Simulation summary

* Zr<sub>2</sub>Cu<sub>4</sub>SiGe<sub>3</sub> (Amm2, No. 38): r2SCAN+SOC volume 15.1 Å³ per atom